Calculated properties

At the hybrid DFT (HSE06) level, Sn substituting for As (next to 1 Al and 3 Ga) in InGaAlAs3 [P3m1] (1 in 12) (remark: doubtful: it includes the strain energy of another functional's geometry) shows a substitutional energy of 1.99 eV.
At the r2SCAN+rVV10+SOC level, selenium on the phosphorus site (Se_P) in tetragonal In4PAs2Sb [P-4m2, no. 115] (on 1 of 4 sublattice sites) shows a substitutional energy of -0.02 eV.
At the DFT (r2SCAN) level, manganese on the palladium site (Mn_Pd) in trigonal In3Pd2 [P-3m1, no. 164] (on 1 of 12 sublattice sites) shows a substitutional energy of 1.44 eV.
At the DFT-PBEsol level, Ga substituting for Fe in FeIrO4 [I41md] (1 in 4) shows an average DOS within approximately ±0.4 eV of the Fermi level of 0.496 states/eV per atom, a DOS spin polarization near E_F of -10.02 %, a net spin magnetisation per cell of 1.265 μ_B and a maximum local spin moment of 1.241 μ_B.
At the r2SCAN+rVV10 level, carbon on the oxygen site (C_O) (6-fold site) in tetragonal perovskite HfSrO3 (on 1 of 18 sublattice sites) shows a net spin magnetisation per cell of 2 μ_B and a maximum local spin moment of 1.141 μ_B.
According to r2SCAN+D3(BJ)-ATM, antimony on the tantalum site (Sb_Ta) in orthorhombic TaLaO4 [Cmc2_1, no. 36] (on 1 of 4 sublattice sites) has a substitutional energy of 5.52 eV.
At the PBEsol+DMFT level, orthorhombic ZrMnCu2S4 [Fmm2, no. 42] shows a largest persistent d-electron local moment in the paramagnet of 4.649 μ_B and a maximum instantaneous local moment of a d shell of 4.689 μ_B.
At the optB88-vdW level, orthorhombic Zr2Hf2CN [Cmmm, no. 65] shows an average DOS within approximately ±0.2 eV of the Fermi level of 0.575 states/eV per atom.
According to r2SCANh, triclinic GaInB2As2P2 [P1, no. 1] (remark: doubtful: it includes the strain energy of another functional's geometry) has an energy relative to the composition-weighted average of InGaB2As4 and InGaB2P4 in their Cm forms of 13.01 meV atom⁻¹.
According to hybrid DFT (HSE06), trigonal Sr3Si5 [P31m, no. 157] has an average DOS within approximately ±0.4 eV of the Fermi level of 0.258 states/eV per atom.
According to DFT-PBEsol, tetragonal AuPd8 (100) [I4/mmm, no. 139] (4.1-Å-thick slab) has a surface energy σ of 1.97 J m-2.
At the DFT (r2SCAN) level, orthorhombic Ti2ZrSiO8 [Cmmm, no. 65] shows a lattice parameter along the a axis of 6.351 Å, a length of lattice vector b of 6.501 Å and a c of 5.979 Å.
At the DFT (r2SCAN) level, zinc on the aluminum site (Zn_Al) in hexagonal AlB2N3 [P6_3mc, no. 186] (25% Zn substitution) shows a computed widest band gap in the vicinity of the Fermi level of 3.249 eV and a computed energy separation between the highest filled and lowest empty states of 0.000 eV.
According to hybrid DFT (HSE06), orthorhombic Pb3O4 (100) [Pbam, no. 55] (17.0-Å-thick slab) has a computed minimum vertical band gap of 2.560 eV.
According to AM05, cubic K4ICl3 [Pm-3m, no. 221] has an electron band mass of 0.43 m₀.
According to optB88-vdW, orthorhombic Ba2Si (001) [Pnma, no. 62] (14.9-Å-thick slab) has an E_vac − E_VBM of 2.18 eV.
According to DFT-PBEsol, a (010) film of NiV2Se4 (about 8 Å thick) has an E_vac − E_F of 4.92 eV.
According to DFT (r2SCAN), sulfur on the nitrogen site (S_N) in rhombohedral Sc3N2 [R-3m, no. 166] (on 1 of 14 sublattice sites) has a lattice parameter along the a axis of 3.249 Å, a c of 24.14 Å, a mean distance between the dopant and its 6 nearest neighbours of 2.442 Å and a ΔV/V (per-atom volumes) of 2.569 %.
According to r2SCAN+D3(BJ)-ATM, a neutral vacant oxygen site (Va_O) (3-fold site) in rhombohedral ReSc6O12 [R-3, no. 148] (calculated in a cell of 38 atoms) has a net spin magnetisation per cell of 4 μ_B and a maximum local spin moment of 1.067 μ_B.
At the r2SCAN+D3(BJ) level, trigonal TiHf3S4Se4 [P-3m1, no. 164] shows a computed energy separation between the highest filled and lowest empty states of 0.120 eV.
According to optB88-vdW, iodine on the tellurium site (I_Te) (site 1 of 4) in trigonal Ta2ZrHfTe8 [P-3m1, no. 164] (on 1 of 24 sublattice sites) (remark: doubtful: it includes the strain energy of another functional's geometry) has a substitutional energy of -0.46 eV.
At the DFT-PBEsol level, CrB-type GaLa (100) [Cmcm, no. 63] (4.5-Å-thick slab) shows an E_vac − E_F of 2.81 eV.
According to hybrid DFT (HSE06), a neutral vacant aluminum site (Va_Al) (8-fold site) in tetragonal Al3AgNi2 [P4/mmm, no. 123] (24-atom supercell, referenced to the pure elements) (remark: doubtful: it includes the strain energy of another functional's geometry) has a formation energy E_f of 2.81 eV.
At the hybrid DFT (HSE06) level, the (001) surface of Zr6Ru5Pd [Immm] (13.8 Å film) shows an average DOS within approximately ±0.2 eV of the Fermi level of 0.502 states/eV per atom.